- Cl-for-Al substitution at the NiAl(110)‖bilayer-graphene coincidence interface, substituting on the most open Al site, one solute atom per 1.04 nm², matched at 9:20 surface cells, rotated by 30°, graphene strained by 0.8% and -1.2%: r²SCAN+rVV10 (remark: not checked against measurements; an idealized interface, with no sites tried inside the graphene; the solute relaxes over 1 Å off that site) segregation energy from a substitutional site in bulk NiAl (negative if bound) -3.33 eV
- substitutional Mo at the Ni site of the Σ5 (310)[001] symmetric tilt grain boundary in CsCl-type NiAl, one solute atom per 0.78 nm²: GGA-PBEsol (remark: not checked against measurements) segregation energy from a substitutional site in bulk NiAl (negative if bound) (most stable site) -1.05 eV
- Sn-for-Ni substitution at the coincidence-site-lattice interface of NiAl(110) with O-terminated α-quartz SiO2(0001), substituting for Ni 1.1 Å from the interface plane, one solute atom per 1.74 nm², matched at 15:8 surface cells, rotated by 30°, SiO2 strained by 2.9% and 0.8%: r²SCAN (remark: not checked against measurements; an idealized interface, with no sites tried inside the SiO2; the partner has distorted) segregation energy from a substitutional site in bulk NiAl (negative if bound) -2.79 eV
- Ti_Ni at the CSL interface between NiAl(110) and wurtzite AlN(000-1) with N termination of the AlN, one solute atom per 0.93 nm², matched at 8:11 surface cells, rotated by 12.4°, AlN strained by 3.7% and -2.7%: r²SCAN (remark: not checked against measurements; an idealized interface, with no sites tried inside the AlN) segregation energy from a substitutional site in bulk NiAl (negative if bound) (most stable site) -2.09 eV